crystal; case; functional; remark; result
freestanding (201)-oriented antipolar Pbca ZrO₂ thin film with a thickness of 3 cation layers; Miller indices referred to a 10.1 × 5.3 × 5.1 Å cell, clean surface; HSE06 on r2SCAN+rVV10 geometries; "not checked against measurements; the film left that phase as it relaxed, and what it became depends on the search; the k-mesh can miss a band edge"; "ionisation energy (mean of both faces) 7.52 eV; electron affinity (mean of both faces) 2.20 eV; calculated band gap (counting any surface states) 5.33 eV"
substrate-free Hf₀.₅Zr₀.₅O₂ film 6 cation layers thick, cut parallel to the (100) plane of the monoclinic P21/c crystal; Hf/Zr in alternate layers, double-sided adsorption, 1 NH₃ per side, cell area 27 Å²; r2SCAN+rVV10; "the same calculation in HSE06 missed its lab check; sensitive to the arrangement of H; the k-mesh can miss a band edge"; ionisation energy (from the bulk band edge, mean of both faces) 5.82 eV
a free-standing (110) film of 7 cation layers cut from monoclinic (P21/c) HfO2; bare; r2SCAN+rVV10; "the same calculation in HSE06 missed its lab check; the k-mesh can miss a band edge"; "ionisation energy (from the bulk band edge, face with the higher vacuum level) 6.27 eV; ionisation energy (from the bulk band edge, face with the lower vacuum level) 6.21 eV"